Computed values

Within r2SCAN+D3(BJ), P incorporated on the S sublattice (site 2 of 4) in titanium molybdenum sulfide TiMoS4 [R3m, rhombohedral] (1 in 16) is found to have an average DOS within approximately ±0.4 eV of the Fermi level of 0.176 states/eV per atom.
A two-dimensional crystal of platinum selenide PtSe2 was studied in GGA-PBE, where its unit-cell parameter a equals 3.748 angstrom, its average distance from each atom to its closest neighbor equals 2.529 angstrom, its distance between the outermost atomic planes equals 2.616 angstrom and its average nearest-neighbor distance around Pt (CN = 6) equals 2.529 angstrom.
the copper cadmium scandium sulfide CuCd2ScS4 [I-42m, tetragonal] was studied in GGA-PBE, where its E_f equals -0.9 eV atom⁻¹.
Within GGA-PBEsol, Ta incorporated on the W sublattice (site 2 of 3) in titanium tungsten aluminum carbide TiW3Al2C2 [P3m1, trigonal] (1 in 12) is found to have a unit-cell parameter a of 2.992 angstrom, a lattice parameter c of 13.56 angstrom, a mean dopant–neighbour distance over the 3 closest atoms of 2.141 angstrom and a relative change in volume per atom of 0.439 %.
Within r2SCAN+rVV10, Ir incorporated on the Pt sublattice in pyrite-type As2Pt (1 in 8) (remark: doubtful: it includes the strain energy of another functional's geometry) is found to have an energy of substitution of 0.4 eV.
Within SevenNet-l3i5 (machine-learned potential), the neutral Ti self-interstitial in titanium tin selenide TiSnSe4 [P-3m1, trigonal] (24-atom cell, from the pure elements) (remark: doubtful: it includes the strain energy of another functional's geometry) is found to have a formation energy of -2.0 eV.
Within DFT-LDA, a two-dimensional crystal of 1T-Se2Ti [P-3m1, trigonal] (1 layer) (remark: doubtful: it includes the strain energy of another functional's geometry) is found to have an E_f of -1.1 eV atom⁻¹.
Within GGA-PBEsol, Fe2Co3Ni3 [Pmmm] is found to have a net magnetization of 1.5 Bohr magnetons per atom.
Within PET-OMat-S (machine-learned potential), O5PW [P4/nmm, tetragonal] is found to have a K0 of 168 GPa.
the BaFNSr(11-20) surface [R3m, rhombohedral] (7.7 Å film) was studied in PBE+D4, where its theoretical band gap Eg equals 0.7 eV.
BiSb3Se2Te4 [Cm] was studied in PBE+D3(BJ), where its unit-cell parameter a equals 7.322 angstrom, its unit-cell edge length b equals 4.226 angstrom and its lattice parameter c equals 19.60 angstrom.
Within DFT-LDA, the aluminum gallium fluoride Al2GaF9 [P-3m1, trigonal] is found to have an E_f of -3.4 eV atom⁻¹.
Within PBE+D3(BJ), a sheet of Bi5SbTe9 [Cm] (1 layer) is found to have a conduction band minimum below the vacuum level of 4.3 eV.
Within HSE06 hybrid DFT, BiSbTe3 [R3m, rhombohedral] is found to have a theoretical min. direct gap of 0.559 eV.
A neutral Zr vacancy in rock-salt ZrN [Fm-3m] (54-atom cell) was studied in r2SCAN meta-GGA, where its average DOS within approximately ±0.4 eV of the Fermi level equals 0.271 states/eV per atom.
Within PBE+D3, Cl incorporated on the O sublattice (site 4 of 4) in magnesium zinc oxide Mg4Zn3O7 [C2/m, monoclinic] (1 in 21) is found to have a theoretical largest energy gap near the Fermi level of 1.796 eV and a theoretical highest occupied to lowest unoccupied eigenvalue gap of 0.000 eV.